A neutral missing Si atom (v_Si) (next to 1 Si and 3 Sn) in SnSi₃ [R3̄m] (simulation box of 32 atoms) was studied in r²SCAN, where its mean radial displacement of the defect's first coordination shell (positive outward) equals -0.281 angstrom and its maximum displacement of a host atom from its unrelaxed position equals 0.413 angstrom.